{"compound": "ordered In₀.₂₅Ga₀.₇₅Se₀.₅S₀.₅", "space_group": "#156", "system": "antimony replacing selenium (SbSe) (site 1 of 2), 1-in-8 replacement", "method": "PBE+D3(BJ)", "a [Å]": 3.773, "c-axis lattice parameter [Å]": 15.71, "mean dopant–neighbour distance over the 3 closest atoms [Å]": 2.619, "change in cell volume per atom [%]": 0.607}
{"compound": "CsCaBr₃", "space_group": "#194", "system": "(101̄0) surface, 13.4 Å thick layer", "method": "PBEsol", "E_vac − E_VBM [eV]": 6.11}